Within r²SCAN+rVV10, a Si atom (in Br3Si; bonded to 3 Br, and to O of the surface) of reacted SiBr4 (split into Br3Si (on O) and Br (on Hf)) on amorphous HfO2 with 6.7 OH per nm² (coverage 0.84 per nm²) (remark: one small patch, and a learned potential made the glass; other products may be lower) is found to have a minimum bond distance r_min(Si–Br) of 2.20 Å, a longest Si–Br bond length of 2.23 Å, a length of the Si-O bond to the substrate of 1.58 Å and a perpendicular height above the outermost heavy atom of the adsorbate-free substrate of 1.7 Å.